Calculated properties

A neutral N vacancy (next to 3 Nb, 2 Ta and 1 Ti) in Ti3Ta2Nb2N7 (space group Cm) (42-atom cell) was studied in PBEsol, where its density of states within about 0.4 eV of the Fermi level equals 0.502 states/eV per atom.